Computed values

hexagonal BeWN2 (P63mc, hexagonal) by r²SCAN+rVV10 → energy of formation -0.97 eV per atom
BaPdS (Immm) by DFT-r2SCAN → energy of formation -1.34 eV per atom
monoclinic Sr23BeZr4O32 (Cm, monoclinic) by PBE0 → energy of formation -2.97 eV per atom
monoclinic CsTlTi2O5 (P21/c, monoclinic) by DFT-r2SCAN → energy of formation -2.68 eV per atom